Crystal; Space group; Case; Theory; Remark; Result
bixbyite-type In2O3(111) with 10.1 HF per nm² adsorbed on the clean surface; -; 1.78 nm² supercell; r2SCAN+rVV10; "a rebuilt layer, which a real surface needn't reach; from a provisional projection"; "initial mean ICOHP of intact In–O backbonds, surface In later bonded to 2 added F -3.57 eV; mean ICOHP of the intact In–O back bonds after modification, for surface In bonded to 2 added F -3.26 eV"
CH3C(CH)O/Mo(110); -; -; rev-vdW-DF2; this method missed its lab check; energy of formation from CH4(g), H2O(g) and H2(g) 1.26 eV
initially bare diamond(100), with symmetric dimers (2×1), after adsorbing 4.0 O per nm²; -; reaction 1/2 O2(g) → O(surface), 1.01 nm² cell; HSE06//r2SCAN+rVV10; "r2SCAN+rVV10 missed its lab check on metals; a rebuilt layer, which a real surface needn't reach; r2SCAN+rVV10's magnetism here may be an artefact"; "integral reaction energy at this coverage, averaged from zero coverage -2.83 eV; average reaction energy from 1.0 per nm² to this coverage -3.02 eV"
isolated Ir adatom on Ir(111) with 0.25 ML of Au substituted into the surface layer; -; -; DFT (PBEsol); "the same calculation in r2SCAN+rVV10 missed its lab check on metal adatoms; the added element's arrangement is assumed"; adsorption energy relative to the free atom (negative = bound) -6.326 eV
the gas-phase dissociative ionization e⁻ + CuCl(NMe3) → CuCl + NMe3⁺ + 2 e⁻; -; -; ωB97M-V//ωB97X-D3(BJ); not checked against measurements; Eth (thermochemical, 0 K) 9.55 eV
the Al vacancy on Ca-terminated C15 Al2Ca(100); -; ideal cut, lowest-energy termination; r2SCAN meta-GGA; "not checked against measurements; its lowest form is Ca vacancy plus Ca on Al's site; uses lower magnetic states in which it wasn't relaxed; this ideal face wouldn't be stable in equilibrium"; "Vineyard attempt frequency (along the slower of two perpendicular surface axes) 24 THz; magnitude of the saddle's imaginary frequency (along the slower of two perpendicular surface axes) 1.4 THz"
a-InGaZnO4; -; O atom (bonded to 2 In, 1 Ga and 1 Zn at 1.89 to 2.19 Å), quenched, defect-free, sample ID 1; r2SCAN with semicore states; "such values missed their lab check; a learned potential made the glass"; nuclear quadrupole coupling constant C_Q of ¹⁷O 2.56 MHz
amorphous Al2O3 surface bearing 7.2 OH groups per nm²; -; reaction SiMe2(NMe2)2 → SiMe2(NMe2)* + NMe2* (SiMe2(NMe2)2 = bis(dimethylamino)dimethylsilane), surface cell area 1.11 nm²; ωB97M-V//r2SCAN+rVV10; "r2SCAN+rVV10 missed its lab check on barriers; one patch of a glass that a learned potential made; other bonds change too; the saddle covers only part of the step; the slab has a lower form"; "ΔE‡ (from the adsorbed state) 1.79 eV; ΔE‡ relative to the separated reactants 0.27 eV"
ZrF4(100) in the β phase; -; reaction Zr(CO)* + CO(g) → Zr(CO)2* at a top Zr atom (originally bonded to 6 F), 1.54 nm² supercell; RPBE//r2SCAN+rVV10; not checked against measurements; ligand uptake energy (negative = exothermic) 0.36 eV
reaction AlH(Cp)* → Al(Cp)* + H* on Al-terminated Al3Ta(110); -; -; r2SCAN+rVV10//rev-vdW-DF2; "the same calculation in rev-vdW-DF2 missed its lab check; the saddle is mainly another motion than the bond's breaking; the top lies below the separated reactants or products"; energy barrier for the surface reaction from the adsorbed initial state 0.44 eV
the gas-phase ion-pair formation e⁻ + BH2(vinyl) → BH2⁺ + C2H3⁻ + e⁻; -; -; PBE0-D3(BJ)//ωB97X-D3(BJ); not checked against measurements; Eth (thermochemical, 0 K) 12.81 eV
(Mg, Nb) co-doped SrHfO3 perovskite (1 Mg and 2 Nb on Hf sites per 8 f.u.); -; lowest-energy config. found, stress = 0, SG P-1, pseudocubic a ≤ b ≤ c; DFT-LDA; the same calculation in PBEsol on the r2SCAN+rVV10 structure missed its lab check; "clamped-ion permittivity ε∞,a 4.59; high-frequency relative permittivity ε∞ in the b direction 4.63; ε∞ (E ∥ c) 4.61"
silicon-I; -; substitutional Y, charge 0, spin 1/2, about C1 symmetry, nucleus: Si with 3 Si at 2.32 to 2.35 Å and 1 Y at 2.80 Å, part of the defect and with the most spin; HSE06 hybrid DFT; "sensitive to the k-mesh; rough, as it's sensitive to the k-mesh; the isotropic part lacks core polarization"; "A_iso(²⁹Si) -304 MHz; ²⁹Si anisotropic HFCC A_aniso (A∥ = A_iso + 2A_aniso) -41.1 MHz"
wz-AlN with Si and compensating vacancies on 6.25% and 2.08% of the cation lattice sites, respectively; -; (0001) film, biaxial strain ε = +1%, one quasi-random cation arrangement in an Al44Si3N48 cell; DFT (PBEsol); not checked against measurements; "lattice parameter a 3.135 Å; lattice constant c 4.945 Å"
(110) rs-SrO/rs-BaO SL; -; alternating 2 and 2 cation planes, zero stress; DFT (PBEsol); not checked against measurements; energy relative to 0.5 rock-salt SrO + 0.5 rock-salt BaO 39.0 meV per formula unit
α-quartz silica; P3_221; complex of N incorporated on the O sublattice and N incorporated on the O sublattice, charge -1, spin 1/2, about C1 symmetry, nucleus: O with 2 Si at 1.59 to 1.65 Å, 2.73 Å from the atom with the most spin; DD-PBE0 on HSE06 geometries; HSE06, which gave the structure, may spread the hole too far; "isotropic ¹⁷O hyperfine constant A_iso 2.74 MHz; ¹⁷O anisotropic hfi parameter (A∥ − a)/2 -1.03 MHz; nuclear quadrupole coupling constant of ¹⁷O -5.10 MHz; spin-up minus spin-down electron count in the atom's Voronoi cell 0.002 electrons"